Ag1 Au2 Ca3 P1 Sb2 (Amm2, #38); HSE06 hybrid DFT (remark: doubtful: it includes the strain energy of another functional's geometry); alloy formation enthalpy from the P-62m parent compounds Ca<sub>3</sub>Ag<sub>3</sub>PSb<sub>2</sub> and Ca<sub>3</sub>Au<sub>3</sub>PSb<sub>2</sub>: -2.656 meV per atom